Crystal	Space group	Theory	Volume [Å³ per atom]
CsPb4As3	P4/mmm, No. 123	PET-OMat-S (machine-learned potential)	36.5
ScZn2SbO6	Fm-3m, No. 225	MACE-MPA-0 (machine-learned potential)	12.6